Computed values

| formula | symmetry | system | functional | result |
|---|---|---|---|---|
| θ-Al2O3 | C2/m | Mg on Al's site next to N on O's site, charge +1, spin 1/2, on the O site with 3 Al at a mean 1.83 Å and the Al site with 6 O at a mean 1.93 Å, about C1 symmetry, nucleus: Mg with 5 O at 1.94 to 2.08 Å, part of the defect, 2.75 Å from the atom with the most spin | r2SCAN on HSE06 geometries | CQ(²⁵Mg) 15.2 MHz; net spin within the atom's Voronoi cell 0.008 electrons |
| beta-gallium oxide | - | Mg_Ga-C_O, charge +2, spin 1/2, on the O site with 3 Ga at a mean 1.91 Å and the Ga site with 6 O at a mean 2.00 Å, about C1 symmetry, nucleus: Mg with 5 O at 1.95 to 2.11 Å, part of the defect, 3.64 Å from the atom with the most spin | HSE06 | CQ(²⁵Mg) 13.3 MHz; η 0.53; net spin within the atom's Voronoi cell 0.007 electrons |